Simulation summary

We ran r2SCAN + T-matrix and Boltzmann transport on Pb on Zn's site in ZnInGaO4 (space group R3m) (ordered model, charge +2, no free-carrier scattering, 1e20 defects/cm³) (remark: this method missed its lab check on dopants that give free carriers; the defect's scattering is probably a little low; the real, disordered material conducts heat much less well) and found that its average phonon-defect scattering rate at 0.5 THz due to force-constant changes only is 0.022 ns⁻¹, its average phonon-defect scattering rate at 1 THz due to force-constant changes only is 0.34 ns⁻¹, its average phonon-defect scattering rate at 1.5 THz due to force-constant changes only is 2.6 ns⁻¹, its average phonon-defect scattering rate at 2 THz due to force-constant changes only is 7.7 ns⁻¹, its average phonon-defect scattering rate at 3 THz due to force-constant changes only is 53 ns⁻¹ and its average phonon-defect scattering rate at 4 THz due to force-constant changes only is 34 ns⁻¹.
We ran r2SCAN + T-matrix and Boltzmann transport on Y on B's site in cubic BAs (space group F-43m) (charge +2, Y relaxed off the site, no free-carrier scattering, 1e20 defects/cm³) (remark: this method missed its lab check on dopants that give free carriers; rough, as its electronic state depends on the k-points; sensitive to a small gap between the defect's levels) and found that its average phonon-defect scattering rate at 1.5 THz due to force-constant changes only is 3.1 ns⁻¹, its average phonon-defect scattering rate at 2 THz due to force-constant changes only is 27 ns⁻¹, its average phonon-defect scattering rate at 3 THz due to force-constant changes only is 64 ns⁻¹, its average phonon-defect scattering rate at 4 THz due to force-constant changes only is 140 ns⁻¹, its average phonon-defect scattering rate at 6 THz due to force-constant changes only is 98 ns⁻¹ and its average phonon-defect scattering rate at 8 THz due to force-constant changes only is 100 ns⁻¹.
We ran PBEsol (partly with r2SCAN force constants) + T-matrix and Boltzmann transport on Zr substituting for Al in 2H-aluminum nitride (q = -1, S = 2/2, without phonon–carrier scattering, n$_{def}$ = 1×10²⁰ cm⁻³) (remark: the same calculation in r2SCAN missed its lab check on dopants that give free carriers; the defect's scattering is probably a little low; leaves out scattering by the defect's spin or reorientation; from a small supercell, whose images affect the defect strongly) and found that its average phonon-defect scattering rate at 2 THz due to force-constant changes only is 1.3 ns⁻¹, its average phonon-defect scattering rate at 3 THz due to force-constant changes only is 8.9 ns⁻¹, its average phonon-defect scattering rate at 4 THz due to force-constant changes only is 52 ns⁻¹, its average phonon-defect scattering rate at 6 THz due to force-constant changes only is 160 ns⁻¹, its average phonon-defect scattering rate at 8 THz due to force-constant changes only is 130 ns⁻¹ and its average phonon-defect scattering rate at 12 THz due to force-constant changes only is 110 ns⁻¹.
We ran r2SCAN + T-matrix and Boltzmann transport on Fe substituting for C in 3C-silicon carbide (space group F$\bar{4}$3m, cubic) (Q = +3 e, N$_{unpaired}$ = 3, Fe shifted off the lattice site (quasi-interstitial with adjacent vacancy), free-carrier scattering omitted, N$_{defect}$ = 1 x 10^20 cm^-3) (remark: this method missed its lab check on dopants that give free carriers; the defect's scattering is probably a little low; leaves out scattering by the defect's spin or reorientation) and found that its average phonon-defect scattering rate at 2 THz due to force-constant changes only is 0.46 ns⁻¹, its average phonon-defect scattering rate at 3 THz due to force-constant changes only is 3.2 ns⁻¹, its average phonon-defect scattering rate at 4 THz due to force-constant changes only is 19 ns⁻¹, its average phonon-defect scattering rate at 6 THz due to force-constant changes only is 150 ns⁻¹, its average phonon-defect scattering rate at 8 THz due to force-constant changes only is 180 ns⁻¹ and its average phonon-defect scattering rate at 12 THz due to force-constant changes only is 160 ns⁻¹.
We ran PBEsol (partly with r2SCAN force constants) + T-matrix and Boltzmann transport on Pb substituting for Ga in wurtzite gallium nitride (space group P6$_{3}$mc, hexagonal) (charge -1, defect conc. 1E20 cm-3, w/o free-carrier scattering) (remark: the same calculation in r2SCAN missed its lab check on dopants that give free carriers; the defect's scattering is probably a little low) and found that its average phonon-defect scattering rate at 1 THz due to force-constant changes only is 0.23 ns⁻¹, its average phonon-defect scattering rate at 1.5 THz due to force-constant changes only is 1.5 ns⁻¹, its average phonon-defect scattering rate at 2 THz due to force-constant changes only is 9.0 ns⁻¹, its average phonon-defect scattering rate at 3 THz due to force-constant changes only is 150 ns⁻¹, its average phonon-defect scattering rate at 4 THz due to force-constant changes only is 65 ns⁻¹ and its average phonon-defect scattering rate at 6 THz due to force-constant changes only is 52 ns⁻¹.
When Cu at an interstitial site in gallium antimonide-I (charge +1, defect conc. 1E20 cm-3, w/o free-carrier scattering) is calculated with r2SCAN + T-matrix and Boltzmann transport (remark: this method missed its lab check on dopants that give free carriers; the defect's scattering is probably a little low), the average phonon-defect scattering rate at 0.5 THz due to force-constant changes only is 0.013 ns⁻¹, the average phonon-defect scattering rate at 1 THz due to force-constant changes only is 0.45 ns⁻¹, the average phonon-defect scattering rate at 1.5 THz due to force-constant changes only is 15 ns⁻¹, the average phonon-defect scattering rate at 2 THz due to force-constant changes only is 25 ns⁻¹ and the average phonon-defect scattering rate at 3 THz due to force-constant changes only is 13 ns⁻¹.
We ran PBEsol (partly with r2SCAN force constants) + T-matrix and Boltzmann transport on N substituting for O in wurtzite zinc oxide (space group P6$_{3}$mc, hexagonal) (neutral charge state, 1 unpaired electron, defect concentration 1 × 10²⁰ cm⁻³) (remark: the same calculation in r2SCAN missed its lab check; leaves out scattering by the defect's spin or reorientation; the change in the bonds probably reaches beyond the atoms calculated; sensitive to a small gap between the defect's levels) and found that its average phonon-defect scattering rate at 1.5 THz due to force-constant changes only is 1.2 ns⁻¹, its average phonon-defect scattering rate at 2 THz due to force-constant changes only is 3.9 ns⁻¹, its average phonon-defect scattering rate at 3 THz due to force-constant changes only is 18 ns⁻¹ and its average phonon-defect scattering rate at 4 THz due to force-constant changes only is 15 ns⁻¹.
We ran r2SCAN + T-matrix and Boltzmann transport on Na at an interstitial site in β-silicon nitride (charge +1, defect conc. 1E20 cm-3, w/o free-carrier scattering) (remark: this method missed its lab check on dopants that give free carriers; the defect's scattering is probably a little low; this method makes the pure crystal's conductivity far too high; rough, as an atom is too loosely held to be harmonic) and found that its average phonon-defect scattering rate at 2 THz due to force-constant changes only is 0.89 ns⁻¹, its average phonon-defect scattering rate at 3 THz due to force-constant changes only is 14 ns⁻¹, its average phonon-defect scattering rate at 4 THz due to force-constant changes only is 120 ns⁻¹, its average phonon-defect scattering rate at 6 THz due to force-constant changes only is 24 ns⁻¹, its average phonon-defect scattering rate at 8 THz due to force-constant changes only is 45 ns⁻¹ and its average phonon-defect scattering rate at 12 THz due to force-constant changes only is 28 ns⁻¹.
We ran HSE06 (partly with r2SCAN force constants) + T-matrix and Boltzmann transport on Cr substituting for B in zinc-blende boron phosphide (space group F$\bar{4}$3m, cubic) (charge -1, defect conc. 1E20 cm-3, w/o free-carrier scattering) (remark: the same calculation in r2SCAN missed its lab check on dopants that give free carriers; from a small supercell, whose images affect the defect strongly) and found that its average phonon-defect scattering rate at 1.5 THz due to force-constant changes only is 0.088 ns⁻¹, its average phonon-defect scattering rate at 2 THz due to force-constant changes only is 0.28 ns⁻¹, its average phonon-defect scattering rate at 3 THz due to force-constant changes only is 1.5 ns⁻¹, its average phonon-defect scattering rate at 4 THz due to force-constant changes only is 5.4 ns⁻¹, its average phonon-defect scattering rate at 6 THz due to force-constant changes only is 63 ns⁻¹ and its average phonon-defect scattering rate at 8 THz due to force-constant changes only is 180 ns⁻¹.
We ran PBEsol (partly with r2SCAN force constants) + T-matrix and Boltzmann transport on vanadium substituting for Ga in beta-gallium oxide (space group C2/m, monoclinic) (q = +2 defects on Ga(oct) sites at 1E20/cm³, excl. free-carrier scattering) (remark: the same calculation in r2SCAN missed its lab check on dopants that give free carriers; the defect's scattering is probably a little low; the change in the bonds probably reaches beyond the atoms calculated) and found that its average phonon-defect scattering rate at 1.5 THz due to force-constant changes only is 6.3 ns⁻¹, its average phonon-defect scattering rate at 2 THz due to force-constant changes only is 33 ns⁻¹, its average phonon-defect scattering rate at 3 THz due to force-constant changes only is 130 ns⁻¹, its average phonon-defect scattering rate at 4 THz due to force-constant changes only is 83 ns⁻¹ and its average phonon-defect scattering rate at 6 THz due to force-constant changes only is 74 ns⁻¹.
We ran HSE06 (partly with r2SCAN force constants) + T-matrix and Boltzmann transport on Rh at a substitutional site in diamond cubic silicon (neutral charge state, 1 unpaired electron, defect concentration 1 × 10²⁰ cm⁻³) (remark: the same calculation in r2SCAN missed its lab check; leaves out scattering by the defect's spin or reorientation; rough, as its electronic state depends on the k-points) and found that its average phonon-defect scattering rate at 1 THz due to force-constant changes only is 11 ns⁻¹, its average phonon-defect scattering rate at 1.5 THz due to force-constant changes only is 560 ns⁻¹, its average phonon-defect scattering rate at 2 THz due to force-constant changes only is 250 ns⁻¹, its average phonon-defect scattering rate at 3 THz due to force-constant changes only is 53 ns⁻¹, its average phonon-defect scattering rate at 4 THz due to force-constant changes only is 110 ns⁻¹ and its average phonon-defect scattering rate at 6 THz due to force-constant changes only is 100 ns⁻¹.
When Rh substituting for Ge in zinc-blende Ge$_{0.5}$Si$_{0.5}$ (ordered model, charge q = 0, spin moment 1 μ$_{B}$ per defect, n$_{def}$ = 1×10²⁰ cm⁻³) is calculated with r2SCAN + T-matrix and Boltzmann transport (remark: this method missed its lab check; leaves out scattering by the defect's spin or reorientation; rough, as its electronic state depends on the k-points; the real, disordered material conducts heat much less well), the average phonon-defect scattering rate at 0.5 THz due to force-constant changes only is 0.26 ns⁻¹, the average phonon-defect scattering rate at 1 THz due to force-constant changes only is 8.0 ns⁻¹, the average phonon-defect scattering rate at 1.5 THz due to force-constant changes only is 260 ns⁻¹, the average phonon-defect scattering rate at 2 THz due to force-constant changes only is 120 ns⁻¹, the average phonon-defect scattering rate at 3 THz due to force-constant changes only is 59 ns⁻¹ and the average phonon-defect scattering rate at 4 THz due to force-constant changes only is 64 ns⁻¹.
When Ni substituting for In in bixbyite indium oxide (S$_{6}$ In site, charge state -1, 2 unpaired electrons, phonon scattering by free carriers neglected, 1e20 cm⁻³ defects) is calculated with HSE06 (partly with r2SCAN force constants) + T-matrix and Boltzmann transport (remark: the same calculation in r2SCAN missed its lab check on dopants that give free carriers; the defect's scattering is probably a little low; leaves out scattering by the defect's spin or reorientation), the average phonon-defect scattering rate at 0.5 THz due to force-constant changes only is 0.0033 ns⁻¹, the average phonon-defect scattering rate at 1 THz due to force-constant changes only is 0.056 ns⁻¹, the average phonon-defect scattering rate at 1.5 THz due to force-constant changes only is 0.31 ns⁻¹, the average phonon-defect scattering rate at 2 THz due to force-constant changes only is 1.1 ns⁻¹, the average phonon-defect scattering rate at 3 THz due to force-constant changes only is 11 ns⁻¹ and the average phonon-defect scattering rate at 4 THz due to force-constant changes only is 20 ns⁻¹.
When Al at an interstitial site in c-boron nitride (charge +1, defect conc. 1E20 cm-3, w/o free-carrier scattering) is calculated with PBEsol (partly with r2SCAN force constants) + T-matrix and Boltzmann transport (remark: the same calculation in r2SCAN missed its lab check on dopants that give free carriers; the defect's scattering is probably a little low; from a small supercell, whose images affect the defect strongly), the average phonon-defect scattering rate at 3 THz due to force-constant changes only is 5.9 ns⁻¹, the average phonon-defect scattering rate at 4 THz due to force-constant changes only is 38 ns⁻¹, the average phonon-defect scattering rate at 6 THz due to force-constant changes only is 400 ns⁻¹, the average phonon-defect scattering rate at 8 THz due to force-constant changes only is 230 ns⁻¹, the average phonon-defect scattering rate at 12 THz due to force-constant changes only is 190 ns⁻¹ and the average phonon-defect scattering rate at 16 THz due to force-constant changes only is 210 ns⁻¹.
When vanadium substituting for Mg in B1 magnesium oxide (q = +1, S = 2/2, without phonon–carrier scattering, n$_{def}$ = 1×10²⁰ cm⁻³) is calculated with r2SCAN + T-matrix and Boltzmann transport (remark: this method missed its lab check on dopants that give free carriers; the defect's scattering is probably a little low; leaves out scattering by the defect's spin or reorientation), the average phonon-defect scattering rate at 2 THz due to force-constant changes only is 0.038 ns⁻¹, the average phonon-defect scattering rate at 3 THz due to force-constant changes only is 0.17 ns⁻¹, the average phonon-defect scattering rate at 4 THz due to force-constant changes only is 0.47 ns⁻¹, the average phonon-defect scattering rate at 6 THz due to force-constant changes only is 2.8 ns⁻¹, the average phonon-defect scattering rate at 8 THz due to force-constant changes only is 20 ns⁻¹ and the average phonon-defect scattering rate at 12 THz due to force-constant changes only is 87 ns⁻¹.